Crystal & Method & ΔE vs. initial structure [eV] \\
\hline
Si: silicon with 3 B added and 4 Si removed, in charge state −1, structure b9e1fb & r2SCAN & -1.09 \\